First-principles data

compound	symmetry	system	theory	remark	result
Zn4Se3S	R3m	vacant selenium site, Wyckoff position 3a at (0, 0, 0.81), chemical potentials most favourable to the defect	r2SCAN with HSE06 band edges	further charges may be stable	defect formation enthalpy with the Fermi energy at midgap 2.06 eV
monoclinic HfO2	P2_1/c	lutetium dopant on a hafnium site neighboring a lutetium dopant on a hafnium site	HSE06	-	association energy for Fermi energy at mid-gap (positive means attraction) -0.19 eV; association energy for Fermi energy at the conduction band edge (positive means attraction) -0.19 eV
Al2Se3	Cc	selenium-on-aluminum antisite defect, Wyckoff position 4a at (0, 0.07, 0), chemical potentials most favourable to the defect	r2SCAN with HSE06 band edges	further charges may be stable	defect formation enthalpy with the Fermi energy at midgap 0.86 eV
Pd3Si	Pnma	dilute Ag solute	r²SCAN	it replaces Pd; with a chemical potential of -0.38 eV for the replaced atom	E_sol relative to the pure solute element 0.49 eV
ZnAg2SiO4	Pc	neutral vacant silicon site, at the Si-rich extreme	r²SCAN	-	net magnetic moment change Δμ 0.0 Bohr magnetons
Sn5SrBa4O15	P4/mmm	(001) surface plane, BaO termination above SnO2, BaO, SnO2 and SrO, from the bulk band edges	HSE06	-	ionisation energy 4.65 eV
Ti6Ba2O13	C2/m	(001) surface plane, Ba (out of BaTi) termination above O, from the bulk band edges	r2SCAN+U	-	ionisation energy 2.25 eV
HfI4	C2/c	vacant hafnium site	HSE06	-	trap level E_t − E_v (2+/0) 0.04 eV; trap depth E_c − E_t (2+/0) 2.82 eV; acceptor ionization energy (0/1-) 1.36 eV; trap depth E_c − E_t (0/1-) 1.51 eV; trap level E_t − E_v (1-/2-) 1.56 eV; trap depth E_c − E_t (1-/2-) 1.31 eV